Calculated properties

MnCN2 (R-3m, no. 166), at 300 K / r2SCAN / wavenumber below which modes carry 50% of the heat in a polycrystal with 100 nm grains: 116 cm⁻¹ / wavenumber below which modes carry 90% of the heat in a polycrystal with 100 nm grains: 245 cm⁻¹
Pd3CaBa2O6 (Fmmm, no. 69) / r2SCAN / ΔH_f: -1.89 eV atom⁻¹
AgGaP2S6 (C2) / r2SCAN + SOC / largest principal value of the undoped σ/τ tensor at 900 K: 0.0022 ×10¹⁸ per Ω m s / second-highest principal conductivity over scattering time at 900 K without doping: 0.0021 ×10¹⁸ per Ω m s / σ_3/τ (undoped, 900 K): 0.0012 ×10¹⁸ per Ω m s
Ca2PtN2 (I4/mmm) / r2SCAN / ⟨ω_ph⟩: 281 cm⁻¹ / Debye temperature θ_D from the average phonon frequency: 539 K / max. phononic bandgap width: 243 cm⁻¹ / E_ZPE: 52.2 meV atom⁻¹ / constant-volume specific heat (Cv, 298 K): 0.344 J/g·K
CaGeS3O12 (R3c, no. 161) / r2SCAN / vibrational free energy at 50 K: 97 meV atom⁻¹ / vibrational free energy at 100 K: 95 meV atom⁻¹ / vibrational free energy at 200 K: 87 meV atom⁻¹ / vibrational free energy at 298 K: 74 meV atom⁻¹ / vibrational free energy at 600 K: 1 meV atom⁻¹ / vibrational free energy at 1000 K: -146 meV atom⁻¹
SnZnCa (P63mc, no. 186) / r2SCAN / root-mean-square displacement of Ca along one axis at 298 K: 0.101 Å / root-mean-square displacement of Zn along one axis at 298 K: 0.111 Å / root-mean-square displacement of Sn along one axis at 298 K: 0.089 Å
Ga5CuTe8 (P-42m, no. 111) / r2SCAN+rVV10 / r.m.s. amplitude of thermal vibration of Cu along the c-axis at T = 298 K: 0.128 Å / Cu RMS displacement ⊥ c at 298 K: 0.137 Å / r.m.s. amplitude of thermal vibration of Ga along the c-axis at T = 298 K: 0.114 Å / Ga RMS displacement ⊥ c at 298 K: 0.112 Å / r.m.s. amplitude of thermal vibration of Te along the c-axis at T = 298 K: 0.106 Å / Te RMS displacement ⊥ c at 298 K: 0.110 Å
HfBa2O4 (I4/mmm, no. 139) / r2SCAN / r.m.s. amplitude of thermal vibration of Ba along the c-axis at T = 298 K: 0.073 Å / Ba RMS displacement ⊥ c at 298 K: 0.089 Å / r.m.s. amplitude of thermal vibration of Hf along the c-axis at T = 298 K: 0.067 Å / Hf RMS displacement ⊥ c at 298 K: 0.054 Å / r.m.s. amplitude of thermal vibration of O along the c-axis at T = 298 K: 0.094 Å / O RMS displacement ⊥ c at 298 K: 0.104 Å